First-principles data

With DFT-HSE06, we obtain for SrZnAsO in P-3m1 an ε∞ of 6.35, a n of 2.52, a double refraction of 0.326, a below-bandgap Fresnel reflectance of 0.186 and an electronic polarisability of 12.0 Å³ per formula unit.

With r2SCAN+rVV10 and r2SCAN, we obtain for CuSc5Te8 in F-43m an average LO phonon energy of 29 meV.